First-principles data

| Compound | Symmetry | System | Theory | Remark | Result |
|---|---|---|---|---|---|
| rhombohedral In₆GaPAs₆ | No. 160 | neutral gallium-on-arsenic antisite defect (GaAs) (site 1 of 6), cell size N_atoms = 42 | PBEsol | doubtful | net spin magnetisation per cell 0.233 Bohr magnetons; largest atomic spin magnetic moment 0.039 Bohr magnetons |
| rhombohedral InAl₂P₃ | No. 146 | neutral phosphorus vacancy (VP) (site 3 of 4), cell size N_atoms = 48 | PBEsol | - | net spin magnetisation per cell 1 Bohr magnetons; largest atomic spin magnetic moment 0.065 Bohr magnetons |
| monoclinic MgBeSe₂ | No. 8 | chlorine on the selenium site (ClSe) (next to 1 Be), 1/24 substitution | TASK | - | net spin magnetisation per cell 0.981 Bohr magnetons; largest atomic spin magnetic moment 0.205 Bohr magnetons |
| orthorhombic InAlN₂ | No. 31 | neutral nitrogen self-interstitial (Nᵢ), cell size N_atoms = 32 | SOGGA11 | - | net spin magnetisation per cell 1 Bohr magnetons; largest atomic spin magnetic moment 0.389 Bohr magnetons |
| rhombohedral ZnMn₂SnO₆ | No. 146 | neutral manganese vacancy (VMn) (site 1 of 2), cell size N_atoms = 40 | EV93 | - | net spin magnetisation per cell 25 Bohr magnetons; largest atomic spin magnetic moment 4.067 Bohr magnetons |
| cubic Li₂MgSi | No. 216 | neutral magnesium vacancy (VMg), cell size N_atoms = 64 | PBEsol | doubtful: the moment doesn't fit the electron count, so bands are partly filled on this k-mesh | net spin magnetisation per cell 1.747 Bohr magnetons; largest atomic spin magnetic moment 0.071 Bohr magnetons |
| trigonal Ge₃N₄ | No. 159 | rhodium on the germanium site (RhGe) (site 2 of 2), 1/12 substitution | PBEsol | - | net spin magnetisation per cell 1 Bohr magnetons; largest atomic spin magnetic moment 0.400 Bohr magnetons |
| rhombohedral Tl₂MnGeCl₆ | No. 148 | neutral chlorine self-interstitial (Clᵢ), cell size N_atoms = 30 | PBEsol | not the ground state | net spin magnetisation per cell 14 Bohr magnetons; largest atomic spin magnetic moment 4.221 Bohr magnetons |
| Mg3V2O8 | Cmce | Cu substituting for V, 1 in 4 | PBEsol | - | net spin magnetisation per cell 4 Bohr magnetons; largest atomic spin magnetic moment 1.056 Bohr magnetons |
| tetragonal H₄CuBO₄Cl | No. 85 | aluminum on the boron site (AlB), 1/4 substitution | r2SCAN+D3(BJ) | - | net spin magnetisation per cell 4 Bohr magnetons; largest atomic spin magnetic moment 0.747 Bohr magnetons |
| Y3CTe | Cmcm | Gd substituting for Y (14-fold site), 1 in 18 | PBEsol+SOC | doubtful | net spin magnetisation per cell 8.049 Bohr magnetons |
| trigonal La₃FeAl₂O₉ | No. 164 | neutral lanthanum vacancy (VLa) (site 2 of 2), cell size N_atoms = 45 | PBEsol | doubtful | net spin magnetisation per cell 6 Bohr magnetons; largest atomic spin magnetic moment 1.634 Bohr magnetons |